Compound, Symmetry, Case, Theory, Result
L12 Ir3Ti, "Pm-3m, #221", at 2 GPa, HSE06, "near-Fermi-level density of states (DOS, window half-width ≈ 0.2 eV) 0.483 states/eV per atom; Fermi velocity averaged over the Fermi surface 5.769 10⁵ m/s"
As2CaNi2, "I4/mmm, #139", -, HSE06, "near-Fermi-level density of states (DOS, window half-width ≈ 0.2 eV) 0.350 states/eV per atom"
Cu5Ge, "Cmmm, #65", on the lattice of Cu5Si, LDA, "near-Fermi-level density of states (DOS, window half-width ≈ 0.2 eV) 0.298 states/eV per atom"
CHf4In2O, "P-3m1, #164", -, r2SCAN, "near-Fermi-level density of states (DOS, window half-width ≈ 0.2 eV) 0.450 states/eV per atom"